Simulation summary

Calculations on the elementary step RhCl(PF3)2* → RhCl(PF3)* + PF3* on Rh(211) at an O precoverage of 7.9 nm⁻² (slab cell with a surface area of 1.78 nm²) with harmonic transition-state theory on RPBE//rev-vdW-DF2 (remark: the barrier may be far too high, as the path may not begin at the reactant's lowest pose; the layer rearranges into a higher form than its reference, and a lower one may exist; may be too fast, as any rise to the separated fragments isn't counted) yield a log10 γ (reaction probability per gas-phase collision with the surface, no blocking by the layer, 300 °C) of -9.5.
Calculations on the reaction MoHCp(CO)3* → MoHCp(CO)2* + CO* on Mo(110) precovered with 9.1 NH per nm² (slab cell with a surface area of 1.75 nm²) with harmonic transition-state theory on RPBE//rev-vdW-DF2 (remark: the layer has a lower arrangement that the search missed; may be too fast, as any rise to the separated fragments isn't counted) yield a log10 γ (reaction probability per gas-phase collision with the surface, no blocking by the layer, 300 °C) of -0.2.
With harmonic transition-state theory on optB88-vdW//rev-vdW-DF2, we obtain for the reaction Ni(EtCp)2* → Ni(cyclo[C(CHCH3)CHCHCHCH])(EtCp)* + H* on Ni/Si-terminated NiSi(111) precovered with 2.6 N(CH3)2 per nm² (slab cell with a surface area of 1.54 nm²) (remark: the same calculation in rev-vdW-DF2 missed its lab check on clean surfaces' barriers; any barrier to entering the layer is left out; may be too fast, as any rise to the separated fragments isn't counted) a log10 γ (reaction probability per gas-phase collision with the surface, no blocking by the layer, 300 °C) of -0.5.
With harmonic transition-state theory on r2SCAN+rVV10//rev-vdW-DF2, we obtain for O2 dissociation (O2* → 2 O*) on Ru(0001) with 2.9 preadsorbed PF3 per nm² (slab cell with a surface area of 1.02 nm²) (remark: the same calculation in rev-vdW-DF2 missed its lab check on clean surfaces' barriers; any barrier to entering the layer is left out; the saddle is mainly another motion than the bond's breaking) a log10 γ (reaction probability per gas-phase collision with the surface, no blocking by the layer, 300 °C) of 0.0.
With harmonic transition-state theory on optB88-vdW//rev-vdW-DF2, we obtain for the reaction IrCp(CO)2* → Ir(cyclo[CCHCHCHCH])(CO)2* + H* on Ir(111) precovered with 1.9 (Cp) per nm² (slab cell with a surface area of 1.61 nm²) (remark: the same calculation in rev-vdW-DF2 missed its lab check on clean surfaces' barriers; the layer has a lower arrangement that the search missed; may be too fast, as any rise to the separated fragments isn't counted) a log10 γ (reaction probability per gas-phase collision with the surface, no blocking by the layer, 300 °C) of 0.0.
Calculations on the reaction NiCp(NO)* → Ni(cyclo[CCHCHCHCH])(NO)* + H* on Al-terminated NiAl(100) with harmonic transition-state theory on rev-vdW-DF2 (remark: this method missed its lab check on barriers; it probably has a faster way to split) yield a log10 of the fraction of gas-phase collisions with the surface that lead to reaction at 300 °C of 0.0.
Calculations on the dissociation of adsorbed Co(CO)4 into adsorbed Co(CO)3 and CO on the Co/Si-terminated CoSi(100) surface bearing 2.6 N(CH3)2 per nm² (slab cell with a surface area of 1.17 nm²) with harmonic transition-state theory on rev-vdW-DF2 (remark: this method missed its lab check on clean surfaces' barriers; the barrier may be too high, as the path starts above the reactants' lowest state; the saddle is mainly another motion than the bond's breaking; may be too fast, as any rise to the separated fragments isn't counted) yield a log10 γ (reaction probability per gas-phase collision with the surface, no blocking by the layer, 300 °C) of 0.0.
Calculations on the reaction Rh(CH2CHCH2)(CO)2* → Rh(CH2CCH2)(CO)2* + H* on Si-terminated MnP-type RhSi(011) (axes b < a < c) precovered with 7.6 CH3 per nm² (slab cell with a surface area of 1.58 nm²) with harmonic transition-state theory on RPBE//rev-vdW-DF2 (remark: the barrier may be far too high, as the path may not begin at the reactant's lowest pose; the layer rearranges into a higher form than its reference, and a lower one may exist; the search may have missed a lower arrangement of the layer; the barrier may be too low, as DFT didn't follow the whole path; may be too fast, as any rise to the separated fragments isn't counted) yield a log10 γ (reaction probability per gas-phase collision with the surface, no blocking by the layer, 300 °C) of -42.5.